First-principles data

Compound & Space group & Case & Method & Remark & Result \\
\hline
molybdenum disilicide & I4/mmm, #139 & suspended 0.82 nm diameter [110]-oriented nanowire, longitudinal transport at 300 K, one 18-atom Mo₆Si₁₂ unit per period & r²SCAN & not checked against measurements; magnetic here, unlike the bulk, perhaps spuriously; functionals differ widely on its moments; its moments gain little, and may vanish with more k-points & Sharvin conductance at a Fermi-level offset of -0.2 eV 4.03 G₀; Sharvin conductance at a Fermi-level offset of -0.1 eV 4.70 G₀; Sharvin conductance at a Fermi-level offset of +0.1 eV 4.46 G₀; Sharvin conductance at a Fermi-level offset of +0.2 eV 3.78 G₀ \\
Rh & Fm-3m & free-standing 1.06 nm diameter [111] nanowire, 42 atoms per repeat, 300 K, current along the wire & RPBE on rescaled r2SCAN geometries & not checked against measurements; functionals differ widely on its moments; the k-mesh may miscount a channel & Sharvin conductance 5.20 G₀; ballistic electrical conductance divided by cross-section area 0.447 ×10¹⁵ S/m²; per-area ballistic conductance ratio (G/A)/(G/A)_bulk 0.207; conductivity ratio σ/σ_bulk assuming equal, constant relaxation times 0.0338; majority-spin fraction of the ballistic conductance 50 % \\
CoAl & Pm-3m & free-standing 1.74 nm diameter [100] nanowire, 60 atoms per repeat, as Al30Co30, 300 K, current along the wire & RPBE on rescaled PBEsol geometries & not checked against measurements; the k-mesh may miscount a channel; another spin state competes & Sharvin conductance at a Fermi-level offset of -0.2 eV 22.2 G₀; Sharvin conductance at a Fermi-level offset of -0.1 eV 18.9 G₀; Sharvin conductance at a Fermi-level offset of +0.1 eV 18.1 G₀; Sharvin conductance at a Fermi-level offset of +0.2 eV 18.1 G₀ \\
Al & Fm-3m & free-standing 1.03 nm diameter [100] nanowire, 21 atoms per repeat, 300 K, current along the wire & PBEsol on rescaled r2SCAN geometries & not checked against measurements & Sharvin conductance at a Fermi-level offset of -0.2 eV 17.7 G₀; Sharvin conductance at a Fermi-level offset of -0.1 eV 16.8 G₀; Sharvin conductance at a Fermi-level offset of +0.1 eV 14.9 G₀; Sharvin conductance at a Fermi-level offset of +0.2 eV 14.8 G₀ \\
ZrN & Fm-3m & free-standing 0.61 nm diameter [110] nanowire, 8 atoms per repeat, as Zr4N4, 300 K, current along the wire & PBEsol on rescaled r2SCAN geometries & not checked against measurements & Sharvin conductance at a Fermi-level offset of -0.2 eV 2.93 G₀; Sharvin conductance at a Fermi-level offset of -0.1 eV 1.30 G₀; Sharvin conductance at a Fermi-level offset of +0.1 eV 1.42 G₀; Sharvin conductance at a Fermi-level offset of +0.2 eV 3.66 G₀ \\
molybdenum phosphide & P6̄m2, #187 & suspended 0.63 nm diameter [101̄0]-oriented nanowire, longitudinal transport at 300 K, one 12-atom Mo₆P₆ unit per period & PBEsol on rescaled r2SCAN geometries & not checked against measurements; partly reconstructed from the ideal cut & Sharvin conductance at a Fermi-level offset of -0.2 eV 1.99 G₀; Sharvin conductance at a Fermi-level offset of -0.1 eV 2.00 G₀; Sharvin conductance at a Fermi-level offset of +0.1 eV 1.49 G₀; Sharvin conductance at a Fermi-level offset of +0.2 eV 0.924 G₀ \\
cobalt monosilicide & P2₁3, #198 & suspended 0.65 nm diameter [100]-oriented nanowire, longitudinal transport at 300 K, one 14-atom Co₇Si₇ unit per period & PBEsol on rescaled r2SCAN geometries & not checked against measurements; partly reconstructed from the ideal cut & Sharvin conductance 2.26 G₀; ballistic electrical conductance divided by cross-section area 0.520 ×10¹⁵ S/m²; per-area ballistic conductance ratio (G/A)/(G/A)_bulk 6.88; conductivity ratio σ/σ_bulk assuming equal, constant relaxation times 7.40; majority-spin fraction of the ballistic conductance 54 % \\
PtAl & P2₁3, #198 & suspended 0.42 nm diameter [111]-oriented nanowire, longitudinal transport at 300 K, one 8-atom Al₄Pt₄ unit per period & PBEsol + non-self-consistent spin-orbit coupling on rescaled r2SCAN geometries & not checked against measurements; partly reconstructed from the ideal cut & Sharvin conductance at a Fermi-level offset of -0.2 eV 0.829 G₀; Sharvin conductance at a Fermi-level offset of -0.1 eV 0.0946 G₀; Sharvin conductance at a Fermi-level offset of +0.1 eV 0.0305 G₀; Sharvin conductance at a Fermi-level offset of +0.2 eV 0.508 G₀ \\
tungsten carbide & P6̄m2, #187 & suspended 1.21 nm diameter [21̄1̄0]-oriented nanowire, longitudinal transport at 300 K, one 32-atom W₁₆C₁₆ unit per period & r²SCAN & not checked against measurements; magnetic here, unlike the bulk, perhaps spuriously; functionals differ widely on its moments; its moments gain little, and may vanish with more k-points & Sharvin conductance at a Fermi-level offset of -0.2 eV 7.04 G₀; Sharvin conductance at a Fermi-level offset of -0.1 eV 6.03 G₀; Sharvin conductance at a Fermi-level offset of +0.1 eV 7.29 G₀; Sharvin conductance at a Fermi-level offset of +0.2 eV 6.95 G₀ \\
ruthenium aluminide & Pm3̄m, #221 & suspended 0.57 nm diameter [111]-oriented nanowire, longitudinal transport at 300 K, one 10-atom Al₅Ru₅ unit per period & r²SCAN & not checked against measurements; magnetic here, unlike the bulk, perhaps spuriously; a lower magnetic state may have been missed & Sharvin conductance at a Fermi-level offset of -0.2 eV 2.07 G₀; Sharvin conductance at a Fermi-level offset of -0.1 eV 2.13 G₀; Sharvin conductance at a Fermi-level offset of +0.1 eV 1.80 G₀; Sharvin conductance at a Fermi-level offset of +0.2 eV 2.30 G₀ \\
iridium & Fm3̄m, #225 & suspended 1.22 nm diameter [111]-oriented nanowire, temperature 300 K, axial current flow, 55 atoms in the 1D unit cell & r²SCAN & not checked against measurements & Sharvin conductance at a Fermi-level offset of -0.2 eV 12.4 G₀; Sharvin conductance at a Fermi-level offset of -0.1 eV 9.42 G₀; Sharvin conductance at a Fermi-level offset of +0.1 eV 7.67 G₀; Sharvin conductance at a Fermi-level offset of +0.2 eV 8.91 G₀ \\
tantalum & Im3̄m, #229 & suspended 0.79 nm diameter [100]-oriented nanowire, temperature 300 K, axial current flow, 9 atoms in the 1D unit cell & r²SCAN & not checked against measurements; magnetic here, unlike the bulk, perhaps spuriously; functionals differ widely on its moments; its moments gain little, and may vanish with more k-points & Sharvin conductance 10.2 G₀; ballistic electrical conductance divided by cross-section area 1.60 ×10¹⁵ S/m²; per-area ballistic conductance ratio (G/A)/(G/A)_bulk 0.909; conductivity ratio σ/σ_bulk assuming equal, constant relaxation times 0.767; majority-spin fraction of the ballistic conductance 43 % \\
titanium disilicide & Cmcm, #63 & suspended 0.55 nm diameter [001]-oriented nanowire, longitudinal transport at 300 K, one 6-atom Ti₂Si₄ unit per period & r²SCAN & not checked against measurements; magnetic here, unlike the bulk, perhaps spuriously & Sharvin conductance 2.43 G₀; ballistic electrical conductance divided by cross-section area 0.790 ×10¹⁵ S/m²; per-area ballistic conductance ratio (G/A)/(G/A)_bulk 2.11; conductivity ratio σ/σ_bulk assuming equal, constant relaxation times 1.86; majority-spin fraction of the ballistic conductance 79 % \\
gold & Fm3̄m, #225 & suspended 0.87 nm diameter [100]-oriented nanowire, temperature 300 K, axial current flow, 14 atoms in the 1D unit cell & RPBE on rescaled r2SCAN geometries & not checked against measurements; partly reconstructed from the ideal cut & Sharvin conductance 7.92 G₀; ballistic electrical conductance divided by cross-section area 0.995 ×10¹⁵ S/m²; per-area ballistic conductance ratio (G/A)/(G/A)_bulk 1.19; conductivity ratio σ/σ_bulk assuming equal, constant relaxation times 0.984 \\
ruthenium & P6₃/mmc, #194 & suspended 1.15 nm diameter [101̄0]-oriented nanowire, temperature 300 K, axial current flow, 36 atoms in the 1D unit cell & r²SCAN & not checked against measurements; magnetic here, unlike the bulk, perhaps spuriously; functionals differ widely on its moments & Sharvin conductance at a Fermi-level offset of -0.2 eV 8.77 G₀; Sharvin conductance at a Fermi-level offset of -0.1 eV 8.11 G₀; Sharvin conductance at a Fermi-level offset of +0.1 eV 7.92 G₀; Sharvin conductance at a Fermi-level offset of +0.2 eV 8.50 G₀ \\
Al3Sc & Pm-3m & free-standing 1.3 nm diameter [100] nanowire, 32 atoms per repeat, as Al24Sc8, 300 K, current along the wire & r²SCAN & not checked against measurements & Sharvin conductance at a Fermi-level offset of -0.2 eV 8.91 G₀; Sharvin conductance at a Fermi-level offset of -0.1 eV 7.88 G₀; Sharvin conductance at a Fermi-level offset of +0.1 eV 6.45 G₀; Sharvin conductance at a Fermi-level offset of +0.2 eV 6.96 G₀ \\
NbAs & I41md & free-standing 0.62 nm diameter [100] nanowire, 6 atoms per repeat, as Nb3As3, 300 K, current along the wire & PBEsol on rescaled r2SCAN geometries & not checked against measurements & Sharvin conductance 5.00 G₀; ballistic electrical conductance divided by cross-section area 1.28 ×10¹⁵ S/m²; per-area ballistic conductance ratio (G/A)/(G/A)_bulk 23.6; conductivity ratio σ/σ_bulk assuming equal, constant relaxation times 25.7 \\
Co & P63/mmc & free-standing 0.43 nm diameter [10-10] nanowire, 6 atoms per repeat, 300 K, current along the wire & r2SCAN on rescaled PBEsol geometries & not checked against measurements; a lower magnetic state may have been missed & Sharvin conductance 2.02 G₀; ballistic electrical conductance divided by cross-section area 1.05 ×10¹⁵ S/m²; per-area ballistic conductance ratio (G/A)/(G/A)_bulk 1.02; conductivity ratio σ/σ_bulk assuming equal, constant relaxation times 1.58; majority-spin fraction of the ballistic conductance 74 % \\
tungsten & Im3̄m, #229 & suspended 1.04 nm diameter [110]-oriented nanowire, temperature 300 K, axial current flow, 24 atoms in the 1D unit cell & r²SCAN & not checked against measurements; magnetic here, unlike the bulk, perhaps spuriously & Sharvin conductance at a Fermi-level offset of -0.2 eV 8.36 G₀; Sharvin conductance at a Fermi-level offset of -0.1 eV 8.20 G₀; Sharvin conductance at a Fermi-level offset of +0.1 eV 7.15 G₀; Sharvin conductance at a Fermi-level offset of +0.2 eV 7.00 G₀ \\
niobium & Im3̄m, #229 & suspended 1.06 nm diameter [100]-oriented nanowire, temperature 300 K, axial current flow, 16 atoms in the 1D unit cell & r²SCAN & not checked against measurements; magnetic here, unlike the bulk, perhaps spuriously; another spin state competes; the k-mesh may miscount a channel & Sharvin conductance at a Fermi-level offset of -0.2 eV 11.6 G₀; Sharvin conductance at a Fermi-level offset of -0.1 eV 10.8 G₀; Sharvin conductance at a Fermi-level offset of +0.1 eV 11.7 G₀; Sharvin conductance at a Fermi-level offset of +0.2 eV 15.3 G₀ \\
Al3Ti & I4/mmm & free-standing 0.61 nm diameter [110] nanowire, D022 structure, 10 atoms per repeat, as Al7Ti3, 300 K, current along the wire & r²SCAN & not checked against measurements; magnetic here, unlike the bulk, perhaps spuriously; very sensitive to the Fermi level & Sharvin conductance at a Fermi-level offset of -0.2 eV 2.58 G₀; Sharvin conductance at a Fermi-level offset of -0.1 eV 2.39 G₀; Sharvin conductance at a Fermi-level offset of +0.1 eV 1.04 G₀; Sharvin conductance at a Fermi-level offset of +0.2 eV 1.58 G₀ \\
RhAl & Pm-3m & free-standing 0.8 nm diameter [110] nanowire, 16 atoms per repeat, as Al8Rh8, 300 K, current along the wire & RPBE on rescaled r2SCAN geometries & not checked against measurements & Sharvin conductance 3.50 G₀; ballistic electrical conductance divided by cross-section area 0.526 ×10¹⁵ S/m²; per-area ballistic conductance ratio (G/A)/(G/A)_bulk 1.25; conductivity ratio σ/σ_bulk assuming equal, constant relaxation times 0.904 \\
RuSi & Pm-3m & free-standing 0.47 nm diameter [100] nanowire, 4 atoms per repeat, as Ru2Si2, 300 K, current along the wire & PBEsol on rescaled r2SCAN geometries & not checked against measurements & Sharvin conductance 3.50 G₀; ballistic electrical conductance divided by cross-section area 1.60 ×10¹⁵ S/m²; per-area ballistic conductance ratio (G/A)/(G/A)_bulk 3.52; conductivity ratio σ/σ_bulk assuming equal, constant relaxation times 1.50 \\
rhodium silicide & Pnma, #62 & suspended 1.06 nm diameter [010]-oriented nanowire, longitudinal transport at 300 K, one 20-atom Rh₁₀Si₁₀ unit per period & PBEsol + non-self-consistent spin-orbit coupling on rescaled r2SCAN geometries & not checked against measurements; partly reconstructed from the ideal cut & Sharvin conductance at a Fermi-level offset of -0.2 eV 5.63 G₀; Sharvin conductance at a Fermi-level offset of -0.1 eV 5.84 G₀; Sharvin conductance at a Fermi-level offset of +0.1 eV 5.71 G₀; Sharvin conductance at a Fermi-level offset of +0.2 eV 5.55 G₀ \\